Calculated properties

With rev-vdW-DF2, we obtain for the band of the symmetric Si-H stretch of SiH3 bonded to Ge (one mode per cell) at the reacting site after the step SiH4(g) → SiH3* + H* (at two bonded surface atoms (bare Ge and bare Ge)) on otherwise H-terminated Ge(110) (in-plane cell area of 1.4 nm²) (remark: the product may have lower forms) an average length of the stretching bonds of 1.497 angstrom. With r²SCAN+rVV10, we obtain for Sc replacing Al at the 180° (10-10) DW in wurtzite-phase AlN (zigzag inversion domain wall IDB*, defect charge 0, one defect in every 185 Å² of wall plane, wall held planar throughout its motion) (remark: not checked against measurements) a migration barrier for the domain-wall step through the defect, easier direction of 5.912 eV, an E_b (wall step through the defect, harder direction) of 6.046 eV, a maximum cumulative energy rise as the domain wall passes the defect, easier direction of 6.121 eV, a highest overall energy barrier for domain-wall motion past the defect in the harder direction of 6.132 eV and an E_b of the pristine domain wall (same wall area) of 6.034 eV. With r²SCAN+rVV10, we obtain for F-covered Al(111) at a coverage of 7.3 F atoms/nm², starting from the clean surface (surface area of 0.83 nm² per cell) (remark: a rebuilt layer, which a real surface needn't reach; from a provisional projection) a mean ICOHP per F–Al bond for added F coordinated to 2 Al and lying more than 0.6 Å below at least one of them of -4.57 eV and an avg. F-Al ICOBI bond order (added F bonded to 2 Al, ≥1 of them over 0.6 Å above it) of 0.36. With r²SCAN ΔSCF on r²SCAN+rVV10 geometries, we obtain for a C atom (in C11H13Hf; bonded to 3 H and Hf) of reacted HfCp2Me2 (split into C11H13Hf (on O) and CH3 (on Mo)) on Mo(110), with half a layer of O in threefold hollows (2×1) (coverage 0.89 per nm²) (remark: not checked against measurements; other products may be lower) a core-level C 1s binding-energy shift (relative to C bonded to 3 H and Hf in gaseous HfCp2Me2, after adding the adsorbate-free surface's work function) of -0.61 eV, an initial-state part of the C 1s shift (relative to C bonded to 3 H and Hf in gaseous HfCp2Me2, after adding the adsorbate-free surface's work function) of 1.42 eV and a final-state (screening) part of the C 1s shift (relative to C bonded to 3 H and Hf in gaseous HfCp2Me2, after adding the adsorbate-free surface's work function) of -2.03 eV. With r²SCAN+rVV10, we obtain for single Ru atom on S-deficient freestanding monolayer 1H-WS2, one S atom removed from the top surface (landing site for approach from below) a Bader effective charge of Ru, positive for electron loss of 0.40 e, a local magnetic moment on the Ru atom from Hirshfeld partitioning of 1.40 μ_B, a total spin magnetic moment of 2 μ_B, a shortest Ru–S distance d_min of 2.25 angstrom and a shortest Ru–W distance d_min of 2.67 angstrom. Calculations on the gas-phase reaction SeMeBr → SeMe + Br with r²SCAN-D4//PBE0-D3(BJ) yield a BDE_298 of 217.1 kJ/mol. Calculations on a C interstitial defect in α-aluminum(III) oxide in R-3c (spin-polarized, total moment 1 μB at charge state +3 and 0 μB at charge state +2) with DFT (r2SCAN) (remark: the same atoms are lower as another defect; this method missed its lab check) yield a transition level ε(3+/2+) measured from the VBM of 1.62 eV and a transition level ε(3+/2+) measured down from the CBM of 5.53 eV. With a collision-limit estimate on ωB97M-V//PBE0-D3(BJ), we obtain for the gas-phase reaction Co(tBu-dad)2 → Co(tBu-dad) + tBu-dad (tBu-dad: 1,4-di-tert-butyl-1,4-diazabutadiene) (remark: not checked against measurements; spin-contaminated; a ground state's spin is unsure) an upper-bound log10 k(p→∞) at 200 °C, with k in s⁻¹ of -14.8, an upper-bound log10 k(p→∞) at 300 °C, with k in s⁻¹ of -8.5 and an upper-bound log10 k(p→∞) at 400 °C, with k in s⁻¹ of -4.1. With RPBE ΔSCF on r²SCAN+rVV10 geometries, we obtain for a surface Rh atom (bonded to 9 Rh, and to C and Si of the adsorbate; 0.3 Å above the adsorbate-free surface's top heavy atom) beside reacted SiMe3Cl (split into C2H6Si (on Rh), CH3 (on Rh) and Cl (on Rh)) on adsorbate-free Rh (111) facet (surface coverage 1.01 nm⁻²) (remark: its lab check passed, but had no case like this; other products may be lower) a Rh 3d5/2 core-electron binding energy (CEBE) from E_F on a scale anchored to one measured line of 307.26 eV and a Rh 3d5/2 core-level shift with respect to the substrate line of 0.04 eV. With DFT (LDA), we obtain for rutile TiO2 with 2 Y for Ti and 1 O vacancy in 12 formula units (lowest arrangement found, stress-free, space group P1, the ideal rutile cell's axes a ≤ b) (remark: not checked against measurements; the rutile cell can't hold a distortion that may lower it; functionals disagree on whether it's polar; the soft mode is very sensitive to the pseudopotentials; the cell is polar, so this may be a frozen ferroelectric's response; undoped rutile TiO2 comes out much too soft; includes local shifts around the defects) an ionic polarization calculated from formal charges of 9.7 μC/cm². With PBEsol + Boltzmann transport with a constant relaxation time, we obtain for Pd3As in I-4 (r2SCAN structure) (remark: the same calculation in r2SCAN missed its lab check on Hall coefficients for a constant mean free path; the mean Hall coefficient's sign depends on the scattering that is assumed; so anisotropic that a polycrystal's value can lie far from the mean) a weak-field ordinary Hall coefficient at 295 K with the magnetic field along the a axis of 0.373 ×10⁻¹⁰ m³/C, a 295 K low-field ordinary Hall coefficient (B along c, electrons negative, holes positive) of 9.47 ×10⁻¹⁰ m³/C and a direction-averaged ordinary low-field Hall coefficient R_H at 295 K (negative for electrons) of 3.41 ×10⁻¹⁰ m³/C. Calculations on the gas-phase ion-pair formation e⁻ + Zr(CH2Ph)Cl3 → Zr(CH2Ph)Cl2⁺ (rearranged) + Cl⁻ + e⁻ with PBE0-D3(BJ)//ωB97X-D3(BJ) (remark: not checked against measurements) yield a thermochemical threshold at 0 K of 7.11 eV. With scalar-relativistic PBE0, we obtain for an isolated pair of neutral F and Ne atoms (lowest electronic state found, relative to the separate atoms) (remark: not checked against measurements) a V(r = 0.7 Å) of 73.44 eV, a V(r = 0.8 Å) of 44.69 eV, a V(r = 0.9 Å) of 29.55 eV, a V(r = 1 Å) of 21.42 eV, a V(r = 1.1 Å) of 15.02 eV and a V(r = 1.2 Å) of 9.424 eV. With rev-vdW-DF2, we obtain for gaseous Ga(C3H9OP)Cl3 (C3H9OP has SMILES CP(C)(C)=O) (from the crystal with space group Cc, 2 formula units per primitive cell) a dipole moment of 10.49 D, a lowest harmonic vibrational frequency of 39 cm-1, a mean r(Ga–Cl) of 2.172 angstrom and a mean r(Ga–O) of 1.940 angstrom. Calculations on IrPdB in Fdd2 (r2SCAN structure, axes c < a < b) with LAK + Boltzmann transport with a constant mean free path (remark: the same calculation in r2SCAN missed its lab check) yield a weak-field ordinary Hall coefficient at 295 K with the magnetic field along the a axis of -4.87 ×10⁻¹⁰ m³/C, a 295 K ordinary Hall coeff. (low field, B along b, − for electrons, + for holes) of -0.953 ×10⁻¹⁰ m³/C, a 295 K low-field ordinary Hall coefficient (B along c, electrons negative, holes positive) of 1.13 ×10⁻¹⁰ m³/C and a direction-averaged ordinary low-field Hall coefficient R_H at 295 K (negative for electrons) of -1.57 ×10⁻¹⁰ m³/C. With DFT (r2SCAN), we obtain for a Zn atom (bonded to 5 O; 3.86 Å from the defect) at an O vacancy (charge +2; the missing O was bonded to 2 In and 1 Zn; nearest metals Zn at 2.0 Å, In at 2.0 Å, In at 2.6 Å, Ga at 3.1 Å and Ga at 3.2 Å) in InGaZnO4 (amorphous, quench rate = 270 K/ps) (remark: not checked against measurements; a learned potential made the glass; without the cell's charged background, about 0.2 eV higher per unit of positive charge; with the core hole its sign may differ) an initial-state Zn 1s core-level binding energy shift relative to the Zn average in the defect-free film of -0.22 eV and a ΔE_B(Zn 1s, initial state) with respect to the same site in the defect-free cell of -0.03 eV. Calculations on splitting of CHCOH* into co-products COH* and CH* on the (111) face of nickel with harmonic transition-state theory on rev-vdW-DF2 (remark: this method missed its lab check on barriers) yield a log10 k_fwd (s⁻¹) at 200 °C of 3.2, a log10 k_fwd (s⁻¹) at 300 °C of 4.9, a log10 k_fwd (s⁻¹) at 400 °C of 6.1, a base-10 logarithm of the per-site reverse rate constant in s⁻¹ at 300 °C and unit coverages of 4.0 and a log10 of the probability of reaction per surface impingement from the gas at 300 °C of 0.0. Calculations on an O atom (neighbours Ga at 1.88 Å (which has 3 O), Ga at 1.88 Å (5 O), Zn at 2.32 Å (5 O), In at 2.51 Å (5 O); 3.17 Å from the defect) at an O vacancy (charge +1; the missing O was bonded to 1 In and 2 Ga; nearest metals Ga at 1.6 Å, Ga at 2.0 Å, In at 2.5 Å, Zn at 3.4 Å and Zn at 3.5 Å) in amorphous oxide with a metal composition of In:Ga:Zn = 2:1:2 with DFT (r2SCAN) (remark: not checked against measurements; a learned potential made the glass; the structure isn't a minimum in HSE06; it may ionize in a larger cell; this form is never the stable one in HSE06) yield a ¹⁷O Fermi contact term of -33.7 MHz, a principal ¹⁷O HFCC (smallest in magnitude) of -23.3 MHz, a principal ¹⁷O hyperfine coupling constant of intermediate magnitude of -23.6 MHz and an oxygen-17 principal hyperfine parameter A of largest magnitude of -54.3 MHz. Calculations on H transfer from NH3* to hfac* to form Hhfac* and NH2* on the Ir(111) surface (Hhfac: hexafluoroacetylacetone (enol), hfac: hexafluoroacetylacetonate) with rev-vdW-DF2 yield a nitrogen-hydrogen distance in the activated complex (bond being broken) of 2.14 angstrom, a d(O–H) at the transition state for the incipient bond of 1.01 angstrom, a rigid-slab imaginary frequency at the first-order saddle point, given as a positive number of 145 cm-1, a net charge on the adsorbate at the saddle point (Bader partitioning) of -0.95 e and a ZPE correction to the forward barrier of -0.07 eV. Calculations on the aqueous cleavage of the Si-O bond of Si(OH)3-OSi(OH)3 (a cluster model of SiO2) by HF with HCl (3 further explicit waters, etchant at 1 mol/L, its parts already together, associative path) with PBE0-D3(BJ)/SMD//B3LYP-D4 (remark: this method missed its lab check) yield a free energy of the pre-reaction complex with respect to the isolated reactants at 25 °C of 3.6 kJ/mol, a ΔG‡(TS1) vs. separated reactants (Si–F formation + H transfer, 25 °C) of 49.5 kJ/mol, a Gibbs energy change from the separated reactants to the first intermediate (adduct) at 25 °C of 26.6 kJ/mol, a second-intermediate free energy referenced to the free reactants (adduct, 25 °C) of 21.8 kJ/mol, a free energy of the third transition state (Si-O bond breaking) with respect to the isolated reactants at 25 °C of 27.7 kJ/mol and a Gibbs free energy of the product complex relative to the separated reactants at 25 °C of -3.5 kJ/mol. With HSE06+rVV10 on r²SCAN+rVV10 geometries, we obtain for single Ni atom on suspended graphene with a one-ring pore (six C atoms removed) and O substituted at its 6 rim sites (remark: not checked against measurements; the saddle is unconfirmed; assumes that the spin changes freely) a cross-layer diffusion barrier starting at the landing site of 0.66 eV and an E_b for penetration through the sheet, from the most stable site of 0.70 eV. Calculations on Pt on the N site in zirconium(III) nitride in Fm-3m with DFT (r2SCAN) yield a QTAIM atomic charge q(Pt) of -1.81 e, a magnetic moment on the Pt atom of 0.0 μ_B, a relaxation volume ΔV_rel of 17.3 Å3 and a closest Pt-Zr contact of 2.51 angstrom. Calculations on HfO2:Ce (6.25 cat%) in the monoclinic P21/c phase (coherent with the (001) plane of the polar phase at +2% biaxial strain, in its own most stable orientation, one SQS supercell (Hf30Ce2O64)) with HSE06 on r²SCAN+rVV10 geometries (remark: not checked against measurements) yield a highest occupied state relative to that of the polar Pca2_1 film (anion alignment) of 0.07 eV and an anion-aligned conduction band edge, with the polar Pca21 film's conduction band edge as zero of 0.28 eV. With PBE0-D3(BJ) on r²SCAN+rVV10 geometries, we obtain for one NO molecule in hydrogenated amorphous carbon (a-C:H) with 36% H (modelled as C96H54) (at one cell's lowest site, centred 2.57 Å from the nearest atom of the undisturbed glass, closest contact O to H 2.45 Å) (remark: not checked against measurements; the glass is a bond-switching model; the search can miss sites where the gas takes an electron or reacts) an insertion energy (from the gas phase, negative when bound) of -0.28 eV.